Within DFT (r2SCAN), monoclinic Hf3CS3 in No. 11 is found to have a nearest-neighbour Hf–C distance of 2.27 Å and a nearest-neighbour Hf–S distance of 2.49 Å. hexagonal CaZnSi in No. 194 was studied in DFT (r2SCAN), where its average volume of calcium atoms by Bader partitioning equals 14.2 Å^3, its average volume of zinc atoms by Bader partitioning equals 19.7 Å^3 and its average volume of silicon atoms by Bader partitioning equals 29.2 Å^3. Within DFT (r2SCAN), cubic NaYPd6O8 in No. 200 is found to have an average net Bader charge per Na atom of 0.89 e, an average net Bader charge per Y atom of 2.22 e, an average net Bader charge per Pd atom of 0.84 e and an average net Bader charge per O atom of -1.02 e. Within DFT (r2SCAN), orthorhombic KNa2MgH5 in No. 71 is found to have a cell volume per atom of 13.9 Å^3/atom.